Calculated properties

Task: estimate the RPBE//rev-vdW-DF2 result for the elementary step Al(CH3)2Cl* → Al(CH3)Cl* + CH3* over the Al/Rh termination of RhAl(110) after deposition of 15.8 Al atoms per nm² (1.01 nm² cell) (remark: the surface itself rearranges).
Answer: activation barrier from the adsorbed reactant 0.00 eV, energy of the transition state relative to the gas-phase reactant -0.48 eV and energy of the transition state less that on the clean surface, both relative to the gas 0.06 eV

Task: estimate the r2SCAN+rVV10 result for the band of the torsion of NH2 bonded to Si (mixed with the wag of NH2 bonded to Si; one mode per cell) at the reacting site after the step N-H* + HfCl4 → N-HfCl3* + HCl on amorphous Si3N4 with 4.3 NH2 and 4.3 NH per nm² (1.2 nm² cell) (remark: not checked against measurements; one small patch, and a learned potential made the glass; the product may have lower forms; less sure, as it couples to atoms that were held).
Answer: infrared intensity (per cell, field normal to the surface) 0.1 km/mol

Q: What does CCSD(T)//ωB97X-D3(BJ) give for the gas-phase dissociation SnCl2(NMe3) → SnCl(NMe3) + Cl (remark: not checked against measurements)?
A: The bond dissociation energy at 0 K is 4.16 eV.

Q: What does ωB97M-V/SMD//B3LYP-D4 give for the aqueous cleavage of the Si-O bond of Si(OSiH3)2(CH3)-OSiH3 (a cluster model of a low-k organosilicate) by water (helped by acetic acid) (3 further explicit waters, etchant at 1 mol/L, associative path) (remark: this method missed its lab check)?
A: The electronic energy of the reactant complex relative to the separated reactants is -45.6 kJ/mol, the electronic energy of the first transition state relative to the separated reactants (Si-O forms) is 8.0 kJ/mol, the electronic energy of the intermediate relative to the separated reactants (adduct) is 7.6 kJ/mol, the electronic energy of the second transition state relative to the separated reactants (Si-O breaks and 2 H transfers) is 41.0 kJ/mol and the electronic energy of the product complex relative to the separated reactants is -31.1 kJ/mol.